Calculated properties

* SnGe2S3 (space group P21/m), on the lattice of SnGe2Se3: r2SCAN+rVV10 average nearest-neighbour interatomic distance 2.448 Å, d_avg (S site to first-shell neighbours) 2.607 Å
* Ca1 Co1 O8 S2 (space group C2/m, No. 12), +1% uniaxial strain along [100], other dimensions held: HSE06 average nearest-neighbour interatomic distance 1.583 Å, shortest O nearest-neighbour distance 1.447 Å, maximum distance from O to its first-shell neighbors 1.482 Å
* Mn2 Zr7 (space group C2/m, No. 12), on the lattice of Ti7Mn2: r²SCAN average nearest-neighbour interatomic distance 2.575 Å, d_avg (Zr site to first-shell neighbours) 2.875 Å
* Co4 Fe3 Sn2 (space group P-3m1, No. 164), on the lattice of Fe3Co4Ge2: PBEsol average nearest-neighbour interatomic distance 2.419 Å, average nearest-neighbor distance at the 8-coordinate Sn site 2.449 Å
* S1 Se3 Si1 Sn1 (space group P2_1/m, No. 11), on the lattice of SnGeSSe3: HSE06+D3 average nearest-neighbour interatomic distance 2.473 Å, average nearest-neighbor distance at the 6-coordinate Si site 2.465 Å
* Al2 As3 Ga4 Sb3 (space group P3m1, No. 156), +3% biaxial strain in the (0001) plane, other dimensions held: r²SCAN average nearest-neighbour interatomic distance 2.559 Å, shortest Ga nearest-neighbour distance 2.471 Å, maximum distance from Ga to its first-shell neighbors 2.681 Å
* SrGaSiH (space group P3m1), +1.2% biaxial strain in the (10-10) plane: HSE06 (remark: doubtful: two programs disagree under PBEsol) average nearest-neighbour interatomic distance 2.111 Å, shortest Ga nearest-neighbour distance 1.759 Å, maximum distance from Ga to its first-shell neighbors 1.759 Å
* As1 Bi1 Se2 Te1 (space group R-3m, No. 166), on the lattice of BiSbSe2Te: HSE06+D3 average nearest-neighbour interatomic distance 2.822 Å, average nearest-neighbor distance at the 6-coordinate As site 2.850 Å
* Li2PbMnCl6 (space group P-1), spins up-up-down: PBEsol average nearest-neighbour interatomic distance 2.513 Å
* As1 Bi2 P1 Sc4 (space group P2/m, No. 10), -3% biaxial strain in the (010) plane, other dimensions held: r²SCAN average nearest-neighbour interatomic distance 2.709 Å, shortest P nearest-neighbour distance 2.626 Å, maximum distance from P to its first-shell neighbors 2.678 Å
* phi-AgIn2 (space group I4/mcm, No. 140), +1.5% uniaxial strain along [001], other dimensions held: r²SCAN average nearest-neighbour interatomic distance 2.950 Å, maximum distance from Ag to its first-shell neighbors 2.970 Å
* Lu2Cu2SrPbS6 (space group Amm2), on the lattice of Lu2Cu2SrPbSe6: HSE06 average nearest-neighbour interatomic distance 2.559 Å, d_avg (S site to first-shell neighbours) 2.590 Å
* Cu1 Mg1 Rb1 Te2 (space group I-4m2, No. 119), +3% uniaxial strain along [110], other dimensions held: HSE06 average nearest-neighbour interatomic distance 2.992 Å, shortest Mg nearest-neighbour distance 2.775 Å, maximum distance from Mg to its first-shell neighbors 3.230 Å
* Na3MoO4 (space group I-42m), on the lattice of Na3CrO4: r²SCAN average nearest-neighbour interatomic distance 1.982 Å, average nearest-neighbor distance at the 4-coordinate Mo site 1.832 Å
* orthorhombic SnSe (space group Pnma, No. 62), +2.25% shear strain between [100] and [001]: r2SCAN+rVV10 average nearest-neighbour interatomic distance 2.755 Å, shortest Sn nearest-neighbour distance 2.751 Å, maximum distance from Sn to its first-shell neighbors 2.778 Å
* NaLuO2 (space group I41/amd), on the lattice of NaTbO2: PBEsol average nearest-neighbour interatomic distance 2.265 Å, average nearest-neighbor distance at the 6-coordinate Lu site 2.299 Å
* Ag3 Cu3 Ti2 (space group Pmm2, No. 25), +2.4% biaxial strain in the (001) plane, other dimensions held: r²SCAN average nearest-neighbour interatomic distance 2.695 Å, shortest Ti nearest-neighbour distance 2.710 Å, maximum distance from Ti to its first-shell neighbors 2.921 Å
* Al1 Ba1 Br6 (space group Fm-3m, No. 225), on the lattice of CaAlBr6: r²SCAN average nearest-neighbour interatomic distance 2.459 Å, average nearest-neighbor distance at the 6-coordinate Ba site 2.948 Å
* CaIn2BaCl6 (space group R3), on the lattice of CaIn2PbCl6: HSE06 average nearest-neighbour interatomic distance 2.837 Å, average nearest-neighbor distance at the 6-coordinate Ba site 3.016 Å
* Mo1 S8 W3 (space group Imm2, No. 44), -1.5% uniaxial strain along [100], other dimensions held: r2SCAN+D3(BJ) average nearest-neighbour interatomic distance 2.395 Å, shortest W nearest-neighbour distance 2.395 Å, maximum distance from W to its first-shell neighbors 2.407 Å
* Fe2 Ni3 Pd3 (space group Pm, No. 6), +1.5% biaxial strain in the (001) plane, other dimensions held: PBEsol average nearest-neighbour interatomic distance 2.530 Å, shortest Fe nearest-neighbour distance 2.463 Å, maximum distance from Fe to its first-shell neighbors 2.714 Å
* HfGeSn2Se8 (space group P-1), on the lattice of HfZrSn2Se8: r2SCAN+D3(BJ) average nearest-neighbour interatomic distance 2.649 Å, average nearest-neighbor distance at the 6-coordinate Ge site 2.613 Å
* Ba1 Cl6 V1 (space group R-3, No. 148), spins 120° spiral: PBEsol average nearest-neighbour interatomic distance 2.409 Å
* B2 Cr1 Ga1 O6 (space group R-3, No. 148), spins up-up-down: PBEsol average nearest-neighbour interatomic distance 1.504 Å